We ran r2SCAN on Sr₂PdCuN (P4/mmm) and found that its imaginary part of the interband dielectric function at 3 eV is 9.3 and its imaginary part of the interband dielectric function at 5 eV is 2.8.
When LaNiCuAl (R3m) is calculated with r2SCAN, the imaginary part of the interband dielectric function at 3 eV is 9.8 and the imaginary part of the interband dielectric function at 5 eV is 6.8.
We ran r2SCAN on Ca2Cu4AlSi3 (P-4m2) and found that its imaginary part of the interband dielectric function at 0.5 eV is 53, its imaginary part of the interband dielectric function at 0.75 eV is 30, its imaginary part of the interband dielectric function at 1 eV is 16, its imaginary part of the interband dielectric function at 1.25 eV is 15, its imaginary part of the interband dielectric function at 1.5 eV is 11 and its imaginary part of the interband dielectric function at 2 eV is 9.1.
We ran r2SCAN on SrScPt₂Ga (I4̄m2) and found that its imaginary part of the interband dielectric function at 0.5 eV is 53, its imaginary part of the interband dielectric function at 0.75 eV is 24, its imaginary part of the interband dielectric function at 1 eV is 19, its imaginary part of the interband dielectric function at 1.25 eV is 21, its imaginary part of the interband dielectric function at 1.5 eV is 16 and its imaginary part of the interband dielectric function at 2 eV is 12.
When Rh₄Pt₃Sn (C2/m) is calculated with r2SCAN, the imaginary part of the interband dielectric function at 0.5 eV is 199, the imaginary part of the interband dielectric function at 0.75 eV is 111, the imaginary part of the interband dielectric function at 1 eV is 74, the imaginary part of the interband dielectric function at 1.25 eV is 52, the imaginary part of the interband dielectric function at 1.5 eV is 38 and the imaginary part of the interband dielectric function at 2 eV is 23.
We ran r2SCAN on SrZn₃In (I4mm) and found that its imaginary part of the interband dielectric function at 3 eV is 9.9 and its imaginary part of the interband dielectric function at 5 eV is 3.9.
We ran r2SCAN on La4CoAu2 (C2/m) and found that its imaginary part of the interband dielectric function at 3 eV is 9.8 and its imaginary part of the interband dielectric function at 5 eV is 5.4.
We ran r2SCAN on Mg5PdIn2 (I4/mmm) and found that its imaginary part of the interband dielectric function at 0.5 eV is 91, its imaginary part of the interband dielectric function at 0.75 eV is 68, its imaginary part of the interband dielectric function at 1 eV is 34, its imaginary part of the interband dielectric function at 1.25 eV is 27, its imaginary part of the interband dielectric function at 1.5 eV is 32 and its imaginary part of the interband dielectric function at 2 eV is 17.
When Pd₈AuTe₂ (C2/m) is calculated with r2SCAN, the imaginary part of the interband dielectric function at 3 eV is 11 and the imaginary part of the interband dielectric function at 5 eV is 5.0.
We ran r2SCAN on CoNi₂Pd (R3m) and found that its imaginary part of the interband dielectric function at 0.5 eV is 94, its imaginary part of the interband dielectric function at 0.75 eV is 53, its imaginary part of the interband dielectric function at 1 eV is 51, its imaginary part of the interband dielectric function at 1.25 eV is 40, its imaginary part of the interband dielectric function at 1.5 eV is 35 and its imaginary part of the interband dielectric function at 2 eV is 23.
We ran r2SCAN on Ba₃Ga₂Sn₄ (C2/m) and found that its imaginary part of the interband dielectric function at 3 eV is 14 and its imaginary part of the interband dielectric function at 5 eV is 7.3.
When Ba2MgPd4In3 (P-4m2) is calculated with r2SCAN, the imaginary part of the interband dielectric function at 3 eV is 7.0 and the imaginary part of the interband dielectric function at 5 eV is 3.8.